Simulation summary

crystal & space group & theory & result \\
\hline
monoclinic SrMg$_4$S$_2$O$_3$ & Cm & DFT-r2SCAN & mean distance from S to its 6 nearest neighbours 2.705 Å; mean distance from O to its 6 nearest neighbours 2.399 Å \\
orthorhombic Zr$_4$TeS$_3$ & Pmm2 & DFT-r2SCAN & mean distance from S to its 6 nearest neighbours 2.681 Å \\
monoclinic Y$_6$C$_3$SeS$_2$ & C2/m & DFT-r2SCAN & mean distance from S to its 6 nearest neighbours 2.847 Å; mean distance from Se to its 6 nearest neighbours 2.881 Å \\
monoclinic La$_3$NOS$_2$ & C2/m & DFT-r2SCAN & mean distance from S to its 6 nearest neighbours 3.088 Å \\
monoclinic Na$_2$LaBiS$_4$ (sodium lanthanum bismuth sulfide) & P2/m & DFT-r2SCAN & mean distance from S to its 6 nearest neighbours 2.914 Å \\
monoclinic BiSbSTe$_2$ & P2/m & r²SCAN+D3(BJ) & mean distance from S to its 6 nearest neighbours 2.963 Å \\
monoclinic PbSnSTe & P2/m & DFT-r2SCAN & mean distance from S to its 6 nearest neighbours 2.984 Å \\
orthorhombic In$_6$Sb$_2$Se$_3$S & Amm2 & DFT-r2SCAN & mean distance from S to its 6 nearest neighbours 2.902 Å \\